Simulation summary

When HfNbSe2Te2 in P-3m1, trigonal is calculated with rVV10, the bulk modulus B_0 is 36 GPa.

We ran PET-OMat-S (machine-learned potential) on Sc2AlHg in Fm-3m and found that its bulk modulus B_0 is 75 GPa.

We ran PET-OMat-S (machine-learned potential) on GePb3C3Sn in Amm2, orthorhombic and found that its bulk modulus B_0 is 65 GPa.

When WTi3SSe7 in P3m1, trigonal is calculated with rVV10, the bulk modulus B_0 is 42 GPa.

We ran MACE-MPA-0 (machine-learned potential) on Sc9HfZr2 in Immm, orthorhombic and found that its bulk modulus B_0 is 55 GPa.

When Zr4Ag3AuZn4 in Imm2, orthorhombic is calculated with SevenNet-0 (machine-learned potential), the bulk modulus B_0 is 108 GPa.

We ran PBEsol on BaBi2O6 in P-31m and found that its bulk modulus B_0 is 75 GPa.

We ran MACE-MPA-0 (machine-learned potential) on Mg6Au2Pd in P-3m1, trigonal and found that its bulk modulus B_0 is 57 GPa.

When BeCuGaSe3 in Cm, monoclinic is calculated with r2SCAN, the bulk modulus B_0 is 72 GPa.

We ran PBEsol on HgMg3Te2Se2 in Cmm2 and found that its bulk modulus B_0 is 41 GPa.

When W2Ti2CuAl3 in P4mm, tetragonal is calculated with PBEsol, the bulk modulus B_0 is 160 GPa.

We ran PBEsol on Zr2Mo2CN in P2/m, monoclinic and found that its bulk modulus B_0 is 212 GPa.

We ran PBEsol on YSc2Rh3Ni6 in C2/m and found that its bulk modulus B_0 is 168 GPa.

We ran PBEsol on Zn5S2SeTe2 in R3m, rhombohedral and found that its bulk modulus B_0 is 61 GPa.

When RbCd4P2As in P4/mmm is calculated with PET-OMat-S (machine-learned potential), the bulk modulus B_0 is 25 GPa.

When CuIn4 in Pm-3m, cubic is calculated with PBEsol, the bulk modulus B_0 is 47 GPa.

When HfSnO4 in Pmmm, orthorhombic is calculated with r2SCAN, the bulk modulus B_0 is 221 GPa.

We ran rVV10 on Al4TeSeS2Br4 in P1, triclinic and found that its bulk modulus B_0 is 17 GPa.

We ran PBEsol on NaLi3Te2 in P-4m2, tetragonal and found that its bulk modulus B_0 is 25 GPa.

We ran rVV10 on InPbTe in R-3m, rhombohedral and found that its bulk modulus B_0 is 24 GPa.

We ran PBEsol on Zr3V3Au2 in R32, rhombohedral and found that its bulk modulus B_0 is 155 GPa.

We ran PBEsol on Sr2Ag2Al in Immm, orthorhombic and found that its bulk modulus B_0 is 43 GPa.

When NbW2B6 in R-3m is calculated with PBEsol, the bulk modulus B_0 is 318 GPa.

When InB4PSbAs3 in P1 is calculated with PBEsol, the bulk modulus B_0 is 111 GPa.

When Ga2GeSe in I-42d, tetragonal is calculated with HISS, the bulk modulus B_0 is 65 GPa.

When BaSr3Br4I4 in I4mm is calculated with PBEsol, the bulk modulus B_0 is 28 GPa.

We ran PBEsol on B3AlP3Sb in Cm, monoclinic and found that its bulk modulus B_0 is 122 GPa.

We ran PBEsol on VCo3Al2 in P4/mmm, tetragonal and found that its bulk modulus B_0 is 197 GPa.

When BaSrSn2S6 in Amm2 is calculated with PBEsol, the bulk modulus B_0 is 58 GPa.

We ran PBEsol on Mg3VRh4 in R-3m and found that its bulk modulus B_0 is 155 GPa.

When ScAg2Al3 in P6/mmm, hexagonal is calculated with PET-OMat-S (machine-learned potential), the bulk modulus B_0 is 89 GPa.

We ran HSE06 on HgSiF6 in R-3 and found that its bulk modulus B_0 is 20 GPa.